## AlLaI in P-3m1, species: O2
vdW-DF-cx results
energy given off on taking up O2: 12.12 eV per molecule
mass that the first step takes up as O2: 1.4 %